Computed values

r²SCAN+U run on NiMn2OsO6 in #1 finished: magnetic moment = 0.00 μB/atom
PBE run on Mg2Si (magnesium silicide) in #225 finished: magnetic moment = 0.00 μB/atom
r2SCAN run on Y2GaGe2 in Immm finished: magnetic moment = 0.00 μB/atom
PBE0 run on LuSbF6 in #8 finished: magnetic moment = 0.00 μB/atom